{"formula": "NbCo", "sg": "Pnma, #62", "case": "(001) surface, film thickness 5.0 Å", "xc": "PBEsol", "DOS near EF (about ±0.2 eV) [states/eV per atom]": 0.942}